[hybrid DFT (HSE06)] CuAl₄GaO₈ [R3m]: min. optical phonon freq. at Γ (imag. as negative) = 137.7 cm-1